Calculated properties

We ran DFT (r2SCAN) on Cu on Hf's site in monoclinic HfO2 [P21/c] (net spin 2 μB at charge -1 and 1 μB at charge -2, in a metastable form at charge -2) (remark: the spin is unsure; such values missed their lab check) and found that its photoluminescence linewidth at 0 K for recombination of a conduction-band electron with the defect in charge state -1 is 0.50 eV. When O replacing C next to a missing Si atom in 4H-SiC (at the h site of C and the k site of Si, spin moment 1 μB in charge state -1 and 0 μB in charge state -2) is calculated with HISS (remark: such values missed their lab check), the PL FWHM (0 K, hole capture, initial charge -2) is 0.44 eV. When interstitial Cd in diamond cubic Si [Fd3̄m, no. 227] (total magnetization (μB): 0 for q = +2, 1 for q = +1) is calculated with DFT (r2SCAN) (remark: one charge is never the lowest (negative U); such values missed their lab check), the photoluminescence linewidth at 0 K for recombination of a conduction-band electron with the defect in charge state +2 is 0.04 eV and the PL FWHM (0 K, hole capture, initial charge +1) is 0.04 eV. When Au replacing Ga in hexagonal GaN (total magnetization (μB): 1 for q = -1, 0 for q = -2) is calculated with hybrid DFT (HSE06) (remark: such values missed their lab check), the photoluminescence linewidth at 0 K for recombination of a conduction-band electron with the defect in charge state -1 is 0.33 eV and the PL FWHM (0 K, hole capture, initial charge -2) is 0.32 eV.